First-principles data

* Rb4NaPa3Se8 (R-3m): HSE06 theoretical E_gap 0.17 eV
* Ti3MnRu2Al3 (P-62m): r2SCAN theoretical E_gap 0.00 eV
* MnSb2S4 (Pnma): HSE06 theoretical E_gap 1.64 eV [observed: MnSb2S4 (phase not stated): band gap 1.0 eV (600 to 750 K, thermal gap, electrical conductivity)]
* C12H24CoN18O10 (P-1): HSE06 theoretical E_gap 3.67 eV
* Mg3Fe4Mo6O24 (P-1): HSE06 theoretical E_gap 1.92 eV
* Hf2Ti3TaN6 (C2/m): r2SCAN theoretical E_gap 0.00 eV
* YAgCr2O8 (I-4m2): HSE06 theoretical E_gap 2.36 eV
* TiIr4Zn2Ge (P4/mmm): r2SCAN theoretical E_gap 0.00 eV
* Tl2MnZr2Se6 (C2/m): HSE06 theoretical E_gap 1.26 eV